| crystal | system | method | remark | substitution energy (H taken from gaseous ½ H2, Ir returned to solid Ir) [eV] |
|---|---|---|---|---|
| substitutional H at the Ir site 4.4 Å below the Al/Ir-terminated IrAl(110) surface | H sits at the side of the vacancy, whose formation is included | r2SCAN+rVV10 on rescaled rev-vdW-DF2 geometries | the same calculation in rev-vdW-DF2 missed its lab check on pure metals | 2.06 |